DFT results

MgCdHg3Te5 [R3m] / PBEsol / G_VRH: 13.25 GPa / aggregate Young's modulus Y (VRH): 35.83 GPa / elastic constant C11: 63.11 GPa / elastic constant C12: 32.36 GPa / elastic constant C13: 27.17 GPa / elastic constant C33: 63.95 GPa